Calculated properties

Compound & System & Functional & Remark & Adsorption energy before reaction (negative if bound) [eV] & Reaction energy (from the separated reactants to the separated products) [eV] & Reaction energy (from the separated reactants to the separated products, at the best site found) [eV] & Reaction energy (from the separated reactants to the adsorbed products, before desorption) [eV] \\
\hline
α-cristobalite SiO2(101) with 4.9 single silanols per nm² & reaction O-As(NMe2)2* + H2O → O-As(NMe2)(OH)* + HNMe2 (co-reactant's ligand exchange; following O-H* + As(NMe2)3 → O-As(NMe2)2* + HNMe2; the grafted As is bonded to one O of the surface), 1.63 nm² cell & HSE06-D3(BJ)//r2SCAN+rVV10 & not checked against measurements & -0.76 & 0.09 & -0.18 & 0.41 \\